Calculated properties

| Formula | Symmetry | Theory | Result |
|---|---|---|---|
| HgCdCl<sub>4</sub> | C2/m | r²SCAN+rVV10 | mean net atomic charge of Hg from Bader analysis 0.95 e; mean net atomic charge of Cd from Bader analysis 1.21 e; mean net atomic charge of Cl from Bader analysis -0.54 e |
| Y<sub>4</sub>ZnS<sub>2</sub> | Cmcm | r2SCAN | nearest-neighbour Y–S distance 2.71 Å; nearest-neighbour Y–Zn distance 2.95 Å |
| SrPd2GeSi | P4/nmm | r2SCAN | per-atom electron population of the occupied Si(3p) states 3.0; normalized first moment of the occupied Si 3p projected density of states about E<sub>F</sub> -3.17 eV |
| Cu<sub>3</sub>AsSe<sub>4</sub> | P-43m | r2SCAN | imaginary part of the dielectric constant due to interband transitions at 3 eV 7.5; imaginary part of the dielectric constant due to interband transitions at 5 eV 6.9 |
| CsTl<sub>2</sub>BrF<sub>2</sub> | P2<sub>1</sub>/m | r²SCAN+rVV10 | per-atom electron population of the occupied Cs(5p) states 5.9; Cs 5p-band center vs. VBM (occupied states) -6.45 eV; per-atom electron population of the occupied Tl(6s) states 1.7; Tl 6s-band center vs. VBM (occupied states) -2.98 eV; per-atom electron population of the occupied Tl(6p) states 0.7; Tl 6p-band center vs. VBM (occupied states) -2.41 eV |
| Pu<sub>4</sub>PI<sub>5</sub> | C2/m | r²SCAN+U | average Bader volume per Pu atom 24.9 Å^3; average Bader volume per P atom 30.6 Å^3; average Bader volume per I atom 46.9 Å^3 |
| Li<sub>4</sub>AgCu<sub>3</sub>F<sub>12</sub> | Im-3 | HSE06 | calculated spin-resolved band gap (one channel) 4.96 eV |
| CrFeCo2 | P4/mmm | r2SCAN | mean local plus induced spin moment per Cr atom 3.17 Bohr magnetons; mean local plus induced spin moment per Fe atom 2.55 Bohr magnetons; mean local plus induced spin moment per Co atom 1.22 Bohr magnetons |